Computed values

## Ga2AsTe in P-3m1, carriers: electrons, level: amset-hse06, length: 16, thickness: 5, oxide: 1, gates: 2, supply: 0.7, off: -8, permittivity: 10.5
a transistor's simulation (drift-diffusion, with an input set by hand) results
remark: with a chosen input; with a gap too narrow to bar tunnelling
NMOS drive current: 1148 μA/μm
NMOS subthreshold slope: 68 mV per decade
DIBL of the nFET: 41 mV/V

## PbSn2O6 in Pbcn, carriers: electrons, level: amset-hse06, length: 40, thickness: 5, oxide: 1.5, gates: 1, supply: 1, off: -10
DEVSIM, from AMSET on HSE06's bands results
NMOS drive current: 903 μA/μm

## GaSbO4 in P-421m, carriers: electrons, level: amset-hse06, length: 16, thickness: 5, oxide: 1, gates: 2, supply: 0.7, off: -8
DEVSIM, from AMSET on HSE06's bands results
NMOS drive current: 1154 μA/μm

## Pb2Se5 in C2, carriers: electrons, level: amset-hse06, length: 12, thickness: 3, oxide: 0.7, gates: 2, supply: 0.6, off: -8, permittivity: 27
a transistor's simulation (drift-diffusion, with an input set by hand) results
remark: with a chosen input
NMOS drive current: 883 μA/μm
NMOS subthreshold slope: 68 mV per decade
DIBL of the nFET: 50 mV/V